Calculated properties

formula  space group  case  theory  remark  result
WMoS3Te  -  sheet, biaxial in-plane strain ε = +0.8%  DFT-PBEsol  doubtful  ionization potential (IP) 5.9 eV
PtZr3Se6Te2  P3m1  at 4.5 gigapascals  TASK  -  N(E) within ~0.4 eV of EF 0.189 states/eV per atom